compound & symmetry & functional & result & lab value \\
\hline
monoclinic ThBC$_2$P & C2 & r2SCAN meta-GGA & atomic volume 15.8 Å3/atom & - \\
monoclinic VSbO$_4$ & C2/c & HSE06 hybrid DFT & theoretical energy band gap 3.20 eV & - \\
monoclinic CaCl$_2$O$_4$ & C2/m & DD-r2SCANH & energy by which the lowest direct gap exceeds the band gap with the DD-r2SCANH functional 0.07 eV & - \\
CuN3 & I41/amd & HSE06 hybrid DFT & theoretical energy band gap 2.35 eV & CuN3 (I41/a): band gap 4.17 eV \\